First-principles data

formula & theory & result \\
\hline
In in Si(001) under I at Δμ = −0.68 eV & our DFT code (LDA) & γ 0.882 J/m2; mean surface stress ⟨f⟩ -0.0825 N/m; distance to the nearest phase boundary 0.48 eV; E$_{segr}$ -1.03 eV \\
Sn in +4% strained Ge(001) in the presence of Br (Δμ = −0.48 eV) & DFT-r2SCAN & γ 0.662 J/m2; distance to the nearest phase boundary 0.36 eV; E$_{segr}$ -0.211 eV \\
Si in +3% strained Ge(001) in the presence of Bi (Δμ = −0.05 eV) & VASP (PBE) & γ 0.304 J/m2; chemical potential for surface clearing -0.602 eV; mean surface stress ⟨f⟩ -0.102 N/m; distance to the nearest phase boundary 0.55 eV; E$_{segr}$ 0.0844 eV \\